Computed values

Calculations on CdO2Sn (Pmn2_1, No. 31) with HSE06@PBE yield a computed minimum vertical band gap of 1.608 eV.

With PBEsol, we obtain for FePdTi2 (P4/mmm, No. 123) a formation energy from the elements of -0.39 eV/atom.

With r2SCAN, we obtain for SrCaIrGaO6 (Cm) (+1% uniaxial strain along [001]) a largest on-site spin moment of 1.103 Bohr magnetons, a strain-induced change in total energy of 0.733 meV/atom and a uniaxial stress (tension positive) of 2.203 GPa.

Calculations on Mo6C5 (C2/m) (on the lattice of Nb6C5) with optB86b-vdW yield a N(E) within ~0.4 eV of EF of 0.625 states/eV per atom.

Calculations on Y3Ru2Zn4 (C2/m) with PET-OMat-S (machine-learned potential) yield an atomic volume of 19.8 Å3/atom.

Calculations on Ti2Nb3MoC4 (P3m1) with WC (remark: doubtful: it includes the strain energy of another functional's geometry) yield a formation energy from the elements of -0.42 eV/atom.

With PET-OMat-S (machine-learned potential), we obtain for Ga7As6Sb (R3m) a formation energy from the elements of -0.29 eV/atom.

Calculations on PdPt2Ni4 (C2/m) with LDA (remark: doubtful: it includes the strain energy of another functional's geometry) yield a formation energy from the elements of 0.02 eV/atom.

With PET-MAD-S 1.6 (machine-learned potential), we obtain for Li9NTe3 (Pm-3m) an atomic volume of 17.3 Å3/atom.

With PBEsol, we obtain for V3Mn2ReCo3Pt3 (P-1) (+1.5% biaxial strain in the (100) plane, other dimensions held) (remark: doubtful) a computed band gap Eg of 0.00 eV.

Calculations on K5AgO2Po (P4/mmm) with PBEsol yield a K0 of 23 GPa.

Calculations on MgZn3Se3Te (Imm2) with r2SCAN yield a hole effective mass (harmonic mean over directions) of 0.335 mₑ.

With PBEsol+DMFT, we obtain for MnNi5PdPt (P4/mmm, No. 123) a largest long-lived d-shell local moment in the paramagnetic state of 3.504 Bohr magnetons and a maximum instantaneous local moment of a d shell of 3.671 Bohr magnetons.

Calculations on XeF2 (I4/mmm) (-1.5% uniaxial strain along [001]) with LDA yield a hole effective mass (harmonic mean over directions) of 1.131 mₑ, a strain-induced change in total energy of 0.901 meV/atom and a uniaxial stress (tension positive) of -0.939 GPa.

With SCAN, we obtain for CrMnW2 (Fm-3m, No. 225) (in the Nb2CrMn lattice) a magnetization M of 0.43 μ_B/atom.

With LDA, we obtain for GaAl7Sb2As6 (Pm) a computed minimum vertical band gap of 0.752 eV.

Calculations on Cu2HgS2Te2Zr (C2, No. 5) with r2SCAN yield a formation energy from the elements of -0.55 eV/atom.

Calculations on As2CdCu2Sr (P-3m1, No. 164) with WC yield a computed band gap Eg of 0.00 eV.

With rev-vdW-DF2, we obtain for BaBrPSr (R3m, No. 160) an atomic volume of 33.9 Å3/atom.

Calculations on Ca2Ir4Si3Ta (P-4m2, No. 115) with HSE06 yield a computed band gap Eg of 0.00 eV.

Calculations on HfCu4Zn (F-43m) (-1.5% uniaxial strain along [110]) with AM05 yield a computed band gap Eg of 0.00 eV.

Calculations on FeCoSi (P63/mmc) with TPSS yield a N(E) within ~0.2 eV of EF of 0.943 states/eV per atom, a spin polarization near EF of -46.10 % and a largest on-site spin moment of 2.092 Bohr magnetons.

With PET-MAD-S 1.6 (machine-learned potential), we obtain for Cd5Mg3Se6Te2 (R3m, No. 160) a K0 of 45 GPa.

With rVV10, we obtain for Sn3Te4 (P2_1/c, No. 14) an atomic volume of 34.7 Å3/atom.